r2SCAN gives Pd on Hf's site in monoclinic HfO2 (space group P21/c) (net spin 0 μB at charge -2 and 1 μB at charge -3) (remark: such barriers missed their lab check, and real ones can be far lower) a classical electron capture barrier at charge -2 from the configuration coordinate diagram of 0.01 eV and a non-radiative electron-capture barrier by Marcus theory, starting from charge state -2 of 0.01 eV.